* GaAlLi₂K₄P₄ (space group I222), under 2 GPa pressure: DFT-HSE06 electron effective mass 0.69 electron masses
* C₄H₄O₂ (space group P2₁), under 1.5 GPa pressure: SOGGA11 electron effective mass 2.33 electron masses
* MgGaInO₄ (space group R3m): DFT-PBEsol electron effective mass 0.24 electron masses
* C₂₄H₅₆BiI₉N₄ (space group P-1), under uniaxial strain of +3% in the [010] direction, other dimensions fixed: DFT-r2SCAN electron effective mass 6.50 electron masses
* LaSb2O4Cl (space group P4/mmm): PBEsol+SOC electron effective mass 0.27 electron masses
* perovskite thallium manganese trifluoride, under uniaxial strain of -2% in the [001] direction: mBJ electron effective mass 0.52 electron masses
* C₈H₁₈N₂Te₄ (space group C2/m), under 2 GPa pressure: revTPSS electron effective mass 1.16 electron masses
* ReRa₂NaO₆ (space group Fm-3m): MS-PBEl electron effective mass 1.02 electron masses
* NaK₂P (space group P6₃/mmc): DFT-PBEsol electron effective mass 0.13 electron masses
* LaSeCl (space group Pmmn): r²SCAN+D3(BJ) (remark: doubtful: two programs disagree under rev-vdW-DF2) electron effective mass 1.55 electron masses
* Al₃In₂Sc₂N₇ (space group Cm): DFT-r2SCAN electron effective mass 0.88 electron masses
* CdMg3S2Te2 (space group R3m): DFT-PBEsol electron effective mass 0.16 electron masses